DFT results

crystal, space group, case, method, remark, E_f [eV]
Ag3CuIn8, P422, "neutral vacancy on the In sublattice (VIn), 24-atom cell, from the pure elements", r²SCAN, -, 0.7
Pd2SSeTe2, P2_1, "neutral vacancy on the Pd sublattice (VPd) (site 1 of 2), 24-atom cell, from the pure elements", rev-vdW-DF2, doubtful: it includes the strain energy of another functional's geometry, 1.0
As2Ge2HfZr, P4mm, "neutral vacancy on the Hf sublattice (VHf), 24-atom cell, from the pure elements", GGA-PBEsol, -, 5.0
Ge3Si2, C2/c, "neutral Ge antisite on the Si site (GeSi) (next to 4 Ge), 50-atom cell, Ge-rich", r²SCAN, -, 0.0
Al2Ga6N5P3, Pm, "neutral vacancy on the Ga sublattice (VGa) (site 4 of 6), 32-atom cell, from the pure elements", GGA-PBEsol, doubtful, 2.9
MgCd3Zn2O6, Pm, "neutral O vacancy (site 3 of 6), 24-atom cell, from the pure elements", GGA-PBEsol, -, 2.5
V2TaNb2C5, C2/m, "neutral C vacancy (next to 2 Nb and 4 V), 30-atom cell, from the pure elements", GGA-PBEsol, -, -0.3
As5In6P, R3, "neutral As antisite on the P site (AsP), 48-atom cell, from the pure elements", LDA, doubtful: it includes the strain energy of another functional's geometry, -0.1